single Na atom on freestanding pristine monolayer 1H-WSe2, where it lands / r2SCAN+rVV10 (remark: this method missed its lab check) / distance of the atom from the monolayer mid-plane: 3.75 Å
one Pd atom on free-standing pristine monolayer 1H-MoS2, where it lands / r2SCAN+rVV10 (remark: this method missed its lab check) / distance of the atom from the monolayer mid-plane: 2.81 Å
one W atom on free-standing monolayer 1T-PtS2 with two S vacancies, one in each face and as close as they can be, where it lands / r2SCAN+rVV10 (remark: this method missed its lab check) / distance of the atom from the monolayer mid-plane: 0.40 Å
lone iridium adatom on suspended monolayer graphene with a subnanometre pore of one missing C6 ring, its 6 rim atoms replaced by oxygen, where it lands / r2SCAN+rVV10 (remark: this method missed its lab check) / distance of the atom from the monolayer mid-plane: 2.04 Å
single Re adatom on free-standing monolayer h-BN with an H-terminated six-atom ring vacancy (6 rim atoms, one H each), where it lands / r2SCAN+rVV10 (remark: this method missed its lab check) / distance of the atom from the monolayer mid-plane: 1.44 Å
Al single atom + V_Se(top) + V_Se(bottom), same column, in free-standing 1H-MoSe2 monolayer, at its deepest site / r2SCAN+rVV10 / distance of the atom from the monolayer mid-plane: 1.60 Å / Al Bader charge: 1.24 e / Hirshfeld atomic spin moment, Al: 0.10 Bohr magnetons / net magnetic moment (spin): 1 Bohr magnetons / shortest Al–Mo distance d_min: 2.45 Å
In single atom on freestanding 1H-MoS2 (monolayer) with a 21.8° tilt grain boundary of 5-7 dislocation cores and Mo-Mo bonds, at the transition state for passing through / r2SCAN+rVV10 / distance of the atom from the monolayer mid-plane: 0.00 Å / In Bader charge: 0.57 e / Hirshfeld atomic spin moment, In: 0.00 Bohr magnetons / net magnetic moment (spin): 1 Bohr magnetons / shortest In–S distance d_min: 2.47 Å / shortest In–Mo distance d_min: 2.51 Å
single Pt atom on freestanding 1T-PtSe2 monolayer with two Se vacancies at nearest sites on opposite faces, where it lands / r2SCAN+rVV10 (remark: this method missed its lab check) / distance of the atom from the monolayer mid-plane: 1.40 Å
one Xe atom on free-standing graphene with a ten-atom hole (two fused rings) whose 8 rim atoms each carry one H, at the transition state for passing through / r2SCAN+rVV10 / guest–midplane distance: 0.01 Å / lateral dist. to defect center: 0.00 Å / Bader charge q on the Xe atom: 0.04 e / shortest distance between the guest Xe and the H atoms of the sheet: 2.72 Å / shortest distance between the guest Xe and the C atoms of the sheet: 3.40 Å / pore expansion (mean in-plane displacement of the nearest atoms away from the guest): 0.09 Å
one Sc atom on free-standing monolayer 1H-WS2 with two S vacancies, one in each face and as close as they can be, at the transition state for passing through / r2SCAN+rVV10 / distance of the atom from the monolayer mid-plane: 0.60 Å / Sc Bader charge: 1.33 e / Hirshfeld atomic spin moment, Sc: 0.05 Bohr magnetons / net magnetic moment (spin): 1 Bohr magnetons / shortest Sc–W distance d_min: 2.48 Å / shortest Sc–S distance d_min: 2.60 Å
atomic boron (one atom) on a pristine freestanding monolayer h-BN nanosheet, where it lands / r2SCAN+rVV10 / guest–midplane distance: 1.65 Å / Bader charge q on the B atom: 0.33 e / magnetic moment in the PAW sphere of B: 0.31 μB / shortest distance between the guest B and the N atoms of the sheet: 1.60 Å / shortest distance from the guest B to the sheet's B: 1.79 Å / maximum displacement d_max of any atom in the sheet: 0.54 Å
Y single atom + V_S(top) + V_S(bottom), same column, in free-standing 1H-WS2 monolayer, where it lands / r2SCAN+rVV10 (remark: this method missed its lab check) / distance of the atom from the monolayer mid-plane: 2.34 Å
one titanium atom on free-standing graphene with a six-atom hole (one ring) whose 6 rim atoms each carry one fluorine atom, at the transition state for passing through / r2SCAN+rVV10 / distance of the atom from the monolayer mid-plane: 1.76 Å / Ti Bader charge: 1.33 e / Hirshfeld atomic spin moment, Ti: 1.46 Bohr magnetons / net magnetic moment (spin): 2 Bohr magnetons / shortest Ti–F distance d_min: 1.98 Å / shortest Ti–C distance d_min: 1.98 Å
atomic bromine (one atom) on a pristine freestanding monolayer h-BN nanosheet, at the transition state for passing through / r2SCAN+rVV10 (remark: bonds of the sheet break open) / guest–midplane distance: 0.42 Å / Bader charge q on the Br atom: -0.44 e / magnetic moment in the PAW sphere of Br: 0.20 μB / shortest distance between the guest Br and the B atoms of the sheet: 1.89 Å / maximum displacement d_max of any atom in the sheet: 3.00 Å / sheet deformation energy: 12.73 eV
Au single atom on freestanding 1H-MoS2 (monolayer) with a 21.8° tilt grain boundary of 5-7 dislocation cores and S-S bonds, at the transition state for passing through / r2SCAN+rVV10 / distance of the atom from the monolayer mid-plane: 2.25 Å / Au Bader charge: 0.30 e / shortest Au–S distance d_min: 2.37 Å / shortest Au–Mo distance d_min: 2.94 Å / deformation energy of the sheet: 0.72 eV
Au single atom + V_Se(top) + V_Se(bottom), same column, in free-standing 1H-MoSe2 monolayer, where it lands / r2SCAN+rVV10 (remark: this method missed its lab check) / distance of the atom from the monolayer mid-plane: 2.12 Å
Sc adatom on free-standing graphene with a divacancy, at the transition state for passing through / r2SCAN+rVV10 / distance of the atom from the monolayer mid-plane: 0.00 Å / Sc Bader charge: 1.82 e / Hirshfeld atomic spin moment, Sc: 0.08 Bohr magnetons / net magnetic moment (spin): 1 Bohr magnetons / shortest Sc–C distance d_min: 2.06 Å / deformation energy of the sheet: 3.45 eV
Sc single atom + V_S(top) + V_S(bottom), same column, in free-standing 1H-TaS2 monolayer, at the transition state for passing through / rev-vdW-DF2 / distance of the atom from the monolayer mid-plane: 1.89 Å / Sc Bader charge: 1.45 e / Hirshfeld atomic spin moment, Sc: 0.00 Bohr magnetons / net magnetic moment (spin): 0 Bohr magnetons / shortest Sc–S distance d_min: 2.49 Å / shortest Sc–Ta distance d_min: 3.12 Å
single Mo atom on freestanding pristine monolayer 1H-TaS2, at the transition state for passing through / rev-vdW-DF2 / distance of the atom from the monolayer mid-plane: 1.06 Å / Mo Bader charge: 0.88 e / Hirshfeld atomic spin moment, Mo: 0.00 Bohr magnetons / net magnetic moment (spin): 0 Bohr magnetons / shortest Mo–S distance d_min: 2.20 Å / shortest Mo–Ta distance d_min: 2.76 Å
one Sb atom on free-standing monolayer 1H-WS2 with one W vacancy, where it lands / r2SCAN+rVV10 (remark: this method missed its lab check) / distance of the atom from the monolayer mid-plane: 2.67 Å
one Ar atom on free-standing pristine monolayer 1H-MoSe2, in its physisorption well / r2SCAN+rVV10 / guest–midplane distance: 5.01 Å / Bader charge q on the Ar atom: -0.01 e / shortest distance between the guest Ar and the Se atoms of the sheet: 3.85 Å / maximum displacement d_max of any atom in the sheet: 0.00 Å / net spin moment: 0.00 Bohr magnetons
single Pt adatom on free-standing graphene containing a reconstructed V2(555-777) divacancy, where it lands / r2SCAN+rVV10 (remark: this method missed its lab check) / distance of the atom from the monolayer mid-plane: 1.96 Å
single Li atom on freestanding monolayer h-BN with a divacancy, at the transition state for passing through / r2SCAN+rVV10 / distance of the atom from the monolayer mid-plane: 0.00 Å / Li Bader charge: 0.86 e / Hirshfeld atomic spin moment, Li: 0.03 Bohr magnetons / net magnetic moment (spin): 1 Bohr magnetons / shortest Li–N distance d_min: 1.81 Å / shortest Li–B distance d_min: 2.15 Å
one Au atom on free-standing monolayer 1T-SnS2 with two S vacancies, one in each face and as close as they can be, where it lands / r2SCAN+rVV10 (remark: this method missed its lab check) / distance of the atom from the monolayer mid-plane: 0.94 Å